First-principles data

When the N3 Sc2 Y1 (0 1 0) surface (C2/m, monoclinic) (9.9 Å thick film) is calculated with PBE0, the theoretical bandgap is 2.3 eV.
When the MnP-type CoP (1 0 0) surface (5.0 Å thick film) is calculated with SevenNet-l3i5 (machine-learned potential), the E_surf is 1.9 J/m².
When a Cd substitutional on Sb in Ge1 Sb2 Te4 (R-3m, rhombohedral) (1 in every 8 substituted) is calculated with LDA, the energy of substitution is -0.3 eV.
We ran HSE06@PBE on the antifluorite Li2S (1 1 0) surface (10.1 Å thick film) and found that its electron affinity χ is 1.7 eV.
We ran LDA on Cu2InAlO4 (P-3m1) and found that its conduction-band effective mass is 0.52 m₀.
We ran GGA-PBE on Al1 Ga1 O3 (R-3, rhombohedral) and found that its E_form is -2.4 eV atom⁻¹.
We ran GGA-PBE on the In1 N2 Sc1 (0 1 0) surface (Pmmn, orthorhombic) (4.6 Å thick film) and found that its ionization energy is 4.1 eV.
When the N5 Nb1 Ti2 Zr2 (1 0 0) surface (C2/m, monoclinic) (9.1 Å thick film) is calculated with GGA-PBE, the density of electronic states g(E) within roughly 0.2 eV on either side of the Fermi level is 0.559 states/eV per atom.
We ran GGA-PBEsol on a neutral O interstitial in GaAl2P2As (Imm2) (30-atom cell, from the pure elements) and found that its ΔE_f is -2.1 eV.
We ran r²SCAN on the Bi3 Pt2 Sb1 (0001) surface (R-3, rhombohedral) (11.9 Å thick film) and found that its density of electronic states g(E) within roughly 0.2 eV on either side of the Fermi level is 0.575 states/eV per atom.
When Ge2 O6 Sn1 (C2/c, monoclinic) is calculated with GGA-PBEsol, the atomic volume is 13 A^3/atom.
As measured, bulk SiC (cubic, F-43m) has a smallest direct gap of 6.0 eV (300 K). We ran GGA-PBE on the wurtzite SiC (10-10) surface (5.4 Å film with H-terminated surfaces) and found that its theoretical lowest direct band-gap energy E_dir is 3.466 eV.
We ran r²SCAN on a 2D sheet of Ga8 S4 Se1 Te3 (remark: doubtful) and found that its ionization energy is 5.9 eV.
When a Si substitutional on As (site 2 of 3) in Al1 As6 Ga2 In3 (P-4m2, tetragonal) (1 in every 12 substituted) is calculated with GGA-PBEsol, the cell parameter a is 4.120 angstrom, the lattice constant c is 17.88 angstrom, the mean distance between the dopant and its 4 nearest neighbours is 2.497 angstrom and the relative change in mean atomic volume is -0.340 %.
When a 2D sheet of Ge2 H1 Si1 (outermost H replaced by F) is calculated with r²SCAN, the electron affinity χ is 6.3 eV.
When the N3 Na1 Si2 (1 1 0) surface (Cmc21, orthorhombic) (14.3 Å thick film) is calculated with GGA-PBEsol, the electron affinity χ is 1.3 eV.
When Al2 Ga1 P3 (Imm2, orthorhombic) is calculated with MACE-MPA-0+D3(BJ) (machine-learned potential), the B_0 is 96 GPa.
When Zr2SnPtS8 (C2/m) is calculated with PBE+D3(BJ), the E_form is -1.0 eV atom⁻¹.
We ran GGA-PBE on a neutral Bi-on-Cu antisite in BiCuSeO (P4/nmm) (32-atom cell, from the pure elements) and found that its ΔE_f is 2.6 eV.
We ran GGA-PBE on the Cd1 Mg1 O3 Zn1 (11-20) surface (P3m1, trigonal) (6.3 Å thick film) and found that its average nearest-neighbor distance ⟨d_NN⟩ is 1.988 angstrom, its vertical distance between the film's topmost and bottommost nuclei is 5.252 angstrom and its closest atom–atom distance is 1.913 angstrom.
When a neutral Zr monovacancy in Hf1 N3 Nb1 Zr1 (Imm2, orthorhombic) (simulation box of 30 atoms) is calculated with r²SCAN, the average outward relaxation of the first-neighbor shell around the defect is 0.075 angstrom and the displacement d_max of the most displaced host atom is 0.177 angstrom.
When Ge1 Ni2 Si1 (Pmc21, orthorhombic) is calculated with GGA-PBEsol (remark: without LO-TO splitting), the ω_max(Γ) is 382 cm-1.
When a 2D sheet of In2 Se1 Te1 (R3m, rhombohedral) (3L) is calculated with PBE+D3(BJ), the conduction-band effective mass is 0.13 m₀.
When a F substitutional on O in pyrite-type HAlO2 (1 in every 16 substituted) is calculated with r²SCAN, the cell parameter a is 4.868 angstrom, the mean dopant–nearest-neighbour distance is 1.532 angstrom and the relative change in mean atomic volume is 7.132 %.